| Crystal | System | Theory | Remark | Oxygen-17 quadrupolar coupling C_Q [MHz] |
|---|---|---|---|---|
| melt-quenched amorphous InGaZnO4 (quench rate 3 K/ps) | O atom (bonded to 1 In, 1 Ga and 1 Zn; 3.69 Å from the defect) at interstitial H (charge -1; as a hydroxyl; nearest metals Ga at 2.5 Å, Zn at 2.5 Å, In at 2.6 Å, In at 2.6 Å and Zn at 3.3 Å) | LAK on r2SCAN geometries | such values missed their lab check; a learned potential made the glass; it may ionize in a larger cell; metals trap two of the electrons, and in HSE06 such forms are almost never as stable as charge +1 | 3.88 |